Computed values

Within r²SCAN+U, CoThI5F [P1] is found to have a ρ_calc of 4.78 g/cm³ and an energy relative to competing phases of 86 meV atom⁻¹. LuTa3B8 [P6/mmm] was studied in r2SCAN, where its ρ_calc equals 11.80 g/cm³, its cohesive energy (E_coh) equals 7.25 eV atom⁻¹ and its density of states at the Fermi level equals 0.23 per eV per atom.